First-principles data

Calculations on WCoPtNi in Pmmm with rev-vdW-DF2 yield a density of states within about 0.2 eV of the Fermi level of 1.315 states/eV per atom.
With GW (G0W0 from PBE), we obtain for BaTiO₃ in Pm3̄m (same cell size and shape as SrTiO₃) a theoretical smallest direct gap of 3.288 eV. As measured, unstrained BaTiO3 (Pm-3m) has a band gap of 3.41 eV (thermal gap from high-temperature equilibrium conductivity (above 600 C), conductivity minimum vs PO2).
Calculations on PbSnAs₂ in R3m (same cell size and shape as PbSnP₂) with PBE+D3(BJ) yield a mean distance to the nearest neighbour of 2.632 Å and a mean distance from the As site to its first shell of neighbours of 2.673 Å.
Calculations on L12 Nb₃Si with r²SCAN yield a density of 7.625 g/cm³, a mean distance to the nearest neighbour of 2.869 Å, a lattice constant a of 4.058 Å and a mean distance from the Si site to its 12 nearest neighbours of 2.869 Å. Experiment gives it a = 4.211 Å (cubic, Cu3Au type). Experiment gives Nb3Si (Ti3P type, P42/n) a density of 7.52 g/cm³ (from lattice parameters).
With EAM (force field), we obtain for antifluorite Mg₂Pb (uniaxially strained by +2% along [110]) a lowest optical phonon at the zone centre (negative if imaginary) of 154.8 cm⁻¹.
With PET-MAD-S 1.6 (machine-learned potential), we obtain for ordered AgGa₁.₅Al₁.₅ in P4̄m2 a volume of 16.5 Å³/atom.
With MACE-MPA-0 (machine-learned potential), we obtain for V₂WHf₂C₅ in R3̄m a volume of 10.6 Å³/atom.
With PBEsol, we obtain for Ag₄VO₄ in I4̄ ((100) in-plane biaxial strain of -0.5%) a volume of 14.3 Å³/atom.